Compound & Symmetry & System & Method & Remark & Result \\
\hline
the third intermediate in the aqueous oxidation of the Ge-Si bond of Ge(OH)3-SiH3 (a cluster model of SiGe) by H2O2 & - & 3 further explicit waters, etchant at 1 mol/L, multistep oxidation; at this point: with the bond broken and nothing in its place & ωB97M-V/SMD//B3LYP-D4 & - & IAO partial charge of the central Ge 0.89 e; IAO partial charge of the leaving silicon atom 1.04 e \\
reaction TeI$_2$(g) → TeI(g) + I(g) & - & - & PBE0-D3(BJ)//ωB97X-D3(BJ) & not checked against measurements & 0 K bond dissociation energy 1.58 eV \\
acetylacetone (enol) adsorbed on Si(111), with one Cl on each top Si atom & - & molecular adsorption, coverage 0.87 nm⁻² & RPBE-D3//r²SCAN+rVV10 & not checked against measurements & E$_{slab}$+ads − E$_{slab}$ − E$_{ads}$,free -0.36 eV \\
amorphous In-Ga-Zn-O (In:Ga:Zn = 1:1:4) & - & O atom (neighbours Ga at 1.86 Å (which has 4 O), Zn at 2.07 Å (4 O), Zn at 2.09 Å (4 O), In at 2.19 Å (5 O); 2.15 Å from the defect) at an O vacancy (charge 0; the missing O was bonded to 1 In, 1 Ga and 1 Zn; nearest metals In at 1.9 Å, Zn at 2.0 Å, Ga at 2.0 Å, Zn at 3.2 Å and Zn at 3.3 Å), 1 eV broadening applied, energy calibrant: measured ZnO peak & LAK with a full core hole on r²SCAN geometries & not checked against measurements; a learned potential made the glass; it may ionize in a larger cell & O K-edge absorption intensity at the top of peak 1 of 3 (as a cross section) 1.05 Mb; oxygen K-edge photoabsorption cross section at peak 2 of 3 0.60 Mb; O K-edge absorption cross section at the 3rd of 3 peaks 0.62 Mb \\
monoclinic ZrO2 & P21/c & Sn on Zr's site, neutral & PBEsol & - & d(Sn–O) for the 4th nearest O atom 2.14 Å; spring constant along the line from tin to the 4th closest oxygen atom 4.2 eV/Å²; d(Sn–O) for the 5th nearest O atom 2.15 Å; spring constant along the line from tin to the 5th closest oxygen atom 3.8 eV/Å²; d(Sn–O) for the 6th nearest O atom 2.20 Å; spring constant along the line from tin to the 6th closest oxygen atom 1.1 eV/Å² \\
gaseous SbBr3 & - & name: antimony tribromide & r²SCAN-D4//ωB97X-D3(BJ) & not checked against measurements & vertical ionization energy 9.69 eV; adiabatic IE 9.55 eV; vertical electron affinity EA_v 0.71 eV; adiabatic electron affinity (EA_a) 2.09 eV; anion vertical detachment energy 3.49 eV \\
gas-phase dissociative ionization e⁻ + SeH(SiMe3) → Se(SiMe3)⁺ + H + 2 e⁻ & - & - & ωB97M-V//ωB97X-D3(BJ) & not checked against measurements & 0 K thermochemical threshold energy 11.66 eV \\
CuSe2 & Pa-3 & r2SCAN structure & LAK + Boltzmann transport with a constant mean free path & not checked against measurements & orbital MR (B ⊥ I, Bλ = 100 T nm, three-axis average) 0.74 %; orbital MR (B ⊥ I, Bλ = 1000 T nm, three-axis average) 24 %; longitudinal orbital MR (three-axis average, field × mean free path = 100 T nm) 0.30 %; longitudinal orbital MR (three-axis average, field × mean free path = 1000 T nm) 4.9 % \\
cubic Rh (rhodium metal) & Fm$\bar{3}$m, no. 225 & random distribution of interstitial hydrogen, 12.0 defects per 100 lattice sites & PBEsol & - & closest H···H contact 2.65 Å; shortest H–Rh distance 1.88 Å; closest Rh···Rh contact 2.61 Å \\
dissociative electron ionisation of an isolated WF$_3$Cl$_2$ molecule into WF$_3$Cl⁺, atomic chlorine and 2 outgoing electrons & - & - & ωB97M-V//ωB97X-D3(BJ) & not checked against measurements & 0 K thermochemical threshold energy 11.94 eV \\
gaseous Ir(Me-amd)(C2H4)2 & - & name: (N,N'-dimethylacetamidinato)bis(ethylene)iridium & ωB97M-V//ωB97X-D3(BJ) & - & √⟨r²⟩ of the excess-electron orbital at the anion's equilibrium structure 1.7 Å \\
interstitial F in a stack of monoclinic HfO2(001) between TaC(001) electrodes & - & 2.3 Å from the electrode's outer plane at interface 1, 7.5×10¹³ per cm² & r²SCAN & one site in one model & number of electrons transferred from the defect to the electrode (Bader) -0.47; minimum bond length at the F atom (F–Hf bond) 2.17 Å; Bader partial charge of F -0.82 e \\
gaseous GaMe(hfac) & - & name: (hexafluoroacetylacetonato)(methyl)gallium & binary-encounter-Bethe (BEB) theory on Hartree-Fock orbitals with an ωB97M-V threshold & not checked against measurements & peak total electron-impact ionisation cross-section 20.4 Å²; position of the maximum in the electron ionisation cross-section 106 eV \\
a-Si$_2$N$_2$O surface with 1.7 NH$_2$ nm⁻², 3.4 OH nm⁻² and 3.4 NH nm⁻² & - & reaction N-H* + MoOCl4 → N-MoOCl3* + HCl, in-plane cell area 1.18 nm² & HSE06-D3(BJ)//r²SCAN+rVV10 & r2SCAN+rVV10 missed its lab check on barriers; a lower path may exist; its edge-sharing tetrahedra may be unusually reactive; one patch of a glass that a learned potential made; other bonds change too; the slab has a lower form & activation energy E$_a$ referenced to the adsorbed state 0.95 eV; transition-state level, with the zero of energy at the separated reactants -0.30 eV \\
bare (100) face of TiN & - & reaction Mo(cht)(CO)3 → C10H7MoO3* + H* (by C-H scission, on the surface's metal atoms; Mo(cht)(CO)3 = tricarbonyl(cycloheptatriene)molybdenum) at a full inhibitor layer of acetic acid (bound by AcOH → C2H3O2* + ½ H2; 5.6 per nm²), supercell area 1.78 nm², p$_{gas}$ = 10 Pa & transition-state theory on r²SCAN+rVV10 & not checked against measurements; from a constrained structure, not a true saddle; the final products' energy is unknown; with estimated vibrations & log₁₀ of the net reaction rate per surface site (s⁻¹) at 150 °C, side reactions ignored -43.5; log₁₀ of the net reaction rate per surface site (s⁻¹) at 250 °C, side reactions ignored -35.8; log₁₀ of the net reaction rate per surface site (s⁻¹) at 350 °C, side reactions ignored -30.6 \\
Ti(CH2)(CH3)Cp2 adsorbed on Si/Ti-terminated C54-TiSi2(131) (axes a < b < c) & - & - & r²SCAN+rVV10//rev-vdW-DF2 & the same calculation in rev-vdW-DF2 missed its lab check & ΔE$_f$ (vs. Ti(s), CH$_4$(g), H$_2$(g)) 11.17 eV \\
short-circuited MoSi$_2$(110)/wurtzite AlN(0001)/MoSi$_2$(110) capacitor & - & 8 cation planes thick, tetragonal MoSi2 strained to fit the film, abrupt single-domain model, polarized from bottom to top, with one N moved from the film's outermost layer into the electrode at the bottom interface, one per 75 Å², neutral cell & r²SCAN+rVV10 & not checked against measurements; an electrode reconstructed & relaxed vacancy–Si nearest-neighbor distance 1.57 Å; relaxed vacancy–N nearest-neighbor distance 2.85 Å; relaxed vacancy–Al nearest-neighbor distance 1.82 Å; distance from the moved N to the nearest Si (after relaxation) 1.74 Å; distance from the moved N to the nearest N (after relaxation) 2.97 Å; distance from the moved N to the nearest Mo (after relaxation) 2.35 Å \\
fluorinated α-Al2O3(0001), with 15.3 F per nm² & - & ligand transfer F* + AlCl(CH3)2 → Cl* + AlF(CH3)2, which hands Cl to a top Al atom (originally bonded to 3 O and 3 F; already with 2 Cl in place of as many F), 1.37 nm² cell & ωB97M-V//r²SCAN+rVV10 & r2SCAN+rVV10 missed its lab check on barriers; a lower path may exist; a surface atom is also pulled from its site & activation energy E$_a$, referenced to the adsorbed state 1.50 eV; relative energy of the transition state, with the separated reactants as zero 1.06 eV; E$_a$,reverse relative to an intermediate 1.27 eV \\
5-layer stack of MoS2 in AbA BcB CbC AcA CaC stacking & - & stacking sequence read from the bottom up, capital letters denote anions & rev-vdW-DF2 with spin-orbit coupling & not checked against measurements & calculated energy band gap 0.92 eV \\
pristine Mo(110) & - & surface Mo atom (bonded to 10 Mo, and to N of the adsorbate; 0.1 Å above the adsorbate-free surface's top heavy atom; one of 3 alike) beside the adsorbed product of the step NH2* → NH* + H* (earlier: NH2 is adsorbed alone), adsorbate coverage of 0.89 per nm² & r²SCAN on r²SCAN+rVV10 geometries & the product may have lower forms & ground-state partial charge on Mo from Bader analysis 0.27 e; net Bader charge of the core-ionized molybdenum atom, core-hole charge included -0.17 e; range of initial-state Mo 3d5/2 core-level shifts among like atoms (max − min) 0.15 eV \\
amorphous In-Ga-Zn-O (In:Ga:Zn = 3:1:1) & - & O atom (bonded to 3 In; 3.19 Å from the defect) at interstitial H (charge -1; as H on metal; nearest metals In at 1.8 Å, In at 2.2 Å, Ga at 2.9 Å, In at 3.0 Å and Zn at 3.7 Å) & r²SCAN & such values missed their lab check; a learned potential made the glass; usually not the lowest form at this charge; includes a lasting rearrangement of the glass & C_Q(¹⁷O) 5.06 MHz; EFG asymmetry parameter η 0.28 \\
CH$_3$CH* → CH$_3$C* + H* on Ru(10$\bar{1}$1) & - & - & r²SCAN+rVV10//rev-vdW-DF2 & the same calculation in rev-vdW-DF2 missed its lab check & activation barrier relative to the adsorbed reactant 0.05 eV \\
ferromagnetic Co(0001) slab with one Sb-for-Co substitution 1.9 Å below the surface & - & - & BEEF-vdW on rescaled rev-vdW-DF2 geometries & the same calculation in rev-vdW-DF2 missed its lab check on pure metals & substitutional formation energy E$_f$ (μ_Sb from gaseous SbH$_3$ minus 3/2 H$_2$, μ_Co from ferromagnetic solid Co) -0.32 eV; energy of the impurity at this site relative to the same kind of site 4.0 Å deep (negative means more stable here) 0.24 eV \\
dried amorphous SiO$_2$ surface with strained, exposed Si and a free OH density of 1.4 nm⁻² & - & N atom (bonded to 2 C and Si, and to Si of the surface) of intact adsorbed SiMe3(NEt2), adsorbate coverage of 0.69 per nm² & r²SCAN ΔSCF on r²SCAN+rVV10 geometries & not checked against measurements; one small patch, and a learned potential made the glass; the surface is metastable, as it has a lower form & core-level N 1s binding-energy shift (relative to N bonded to 2 C and Si in gaseous SiMe3(NEt2)) 2.45 eV; initial-state part of the N 1s shift (relative to N bonded to 2 C and Si in gaseous SiMe3(NEt2)) 3.54 eV; final-state (screening) part of the N 1s shift (relative to N bonded to 2 C and Si in gaseous SiMe3(NEt2)) -1.09 eV \\